DFT results

| crystal | symmetry | case | method | remark | result |
|---|---|---|---|---|---|
| tetragonal Hf₃Zr₂CN₄(110) surface | I4/mmm, no. 139 | 9.1 Å thick | HSE12s | doubtful: it includes the strain energy of another functional's geometry | surface energy 1.64 J/m2 |
| RbSc5Se8 | C2/m | - | hybrid DFT (HSE06) | - | calculated band gap 1.99 eV |
| CaPdIn5 | P4/mmm | Mg substituting for In (11-fold site), 1 in 20 | DFT-PBEsol | - | substitution energy -0.13 eV |
| monoclinic Zr₂CoGa(100) surface | P2₁/m, no. 11 | 10.2 Å thick | DFT (r2SCAN) | - | mean distance to the nearest neighbour 2.571 Å; distance between the film's outermost nuclei 7.821 Å; shortest distance between two atoms 2.526 Å |
| LiMgBN2 | I-4m2 | neutral Mg vacancy, 45-atom cell | r2SCAN+rVV10 | - | calculated widest gap near the Fermi level 2.744 eV; calculated gap between filled and empty levels 0.000 eV |
| tetragonal MoNiCu₂(110) surface | P4mm, no. 99 | 7.3 Å thick | r2SCAN+rVV10 | - | density of states within about 0.2 eV of the Fermi level 0.662 states/eV per atom |
| tetragonal CeIr₂Sn₂ | P4/nmm, no. 129 | - | SOGGA | - | net magnetic moment 0.14 μB/atom |
| Hf₄InC₂Sb | - | film, in (112̄0) orientation,, film thickness ~8 Å, plane indexed on the ordered lattice, Bi replacing the outermost Sb atoms | DFT-PBEsol | - | mean distance to the nearest neighbour 2.381 Å; height between the outermost atoms 7.851 Å; distance from a replaced site to the nearest atom of the rest of the film 2.983 Å |
| hexagonal Zr₄InC₂S | P6̄m2, no. 187 | neutral V_Zr (site 1 of 2), supercell of 32 atoms | hybrid DFT (HSE06) | - | density of states within about 0.4 eV of the Fermi level 0.246 states/eV per atom |
| monoclinic Pb₂SeTe(110) surface | P2/m, no. 10 | 3.8 Å thick | hybrid DFT (HSE06) | - | surface energy 0.42 J/m2 |
| SrLa₅Ag₆ | - | film, in (010) orientation,, film thickness ~8 Å, {110}-oriented with respect to the parent cubic axes, Mg in place of the outermost Ag | hybrid DFT (HSE06) | - | work function 3.55 eV |
| MgIn2O4 | Imma | Cu substituting for Mg, 1 in 4 | DFT-PBEsol | - | substitution energy 5.11 eV |
| orthorhombic ZrNiSi₂(100) surface | Cmcm, no. 63 | 9.2 Å thick | DFT (r2SCAN) | - | surface energy 1.85 J/m2 |
| monoclinic Y₄PdNi(001) surface | C2/c, no. 15 | 5.1 Å thick | PET-OMat-S (machine-learned potential) | - | surface energy 0.82 J/m2 |
| tetragonal Nb₄GaGe(101) surface | P4/mcc, no. 124 | 8.0 Å thick | DFT-PBEsol | - | work function 4.00 eV |
| orthorhombic CdHg₄SeTe₄ | Imm2, no. 44 | - | PET-OMAD-S (machine-learned potential) | - | formation energy -0.19 eV/atom |